Simulation summary

We ran r²SCAN+rVV10 on the reaction Sr-O + H2 → Sr-H + H-O of one molecule with one Sr-O bond in vitreous SrTiO3 (at a representative 2.48 Å Sr–O bond, with the attacked Sr coordinated by 6 O, and the leaving O by 1 Ti and 3 Sr at 99°, 110° and 149° to that bond) (remark: this method missed its lab check on reaction energies; a learned potential made the glass; other bonds change too; the search is unsure in glasses with a metal; reducing the cations instead may be far more favourable; the attacked bond doesn't fully break) and found that its ΔG_r (T = 25 °C, p_i = 1 bar for every gas) is 1.47 eV, its ΔG_r (T = 400 °C, p_i = 1 bar for every gas) is 1.98 eV and its ΔG_r (T = 900 °C, p_i = 1 bar for every gas) is 2.66 eV.
When the reaction Mg-O + HCl → Mg-Cl + H-O of one molecule with one Mg-O bond in vitreous MgSiO3 (one Mg–O bond (3.71 Å, chosen for a low saddle-point energy), Mg under attack 5-fold coordinated by O, leaving O shared by 2 Si and 1 Mg at 66°, 116° and 143° to the bond) is calculated with r²SCAN+rVV10 (remark: this method missed its lab check on reaction energies; a learned potential made the glass; other bonds change too; the search is unsure in glasses with a metal; the molecule falls apart with no barrier; the attacked bond doesn't fully break; counted from a lower form of the glass), the ΔG_r (T = 25 °C, p_i = 1 bar for every gas) is -0.31 eV, the ΔG_r (T = 400 °C, p_i = 1 bar for every gas) is 0.29 eV and the ΔG_r (T = 900 °C, p_i = 1 bar for every gas) is 1.06 eV.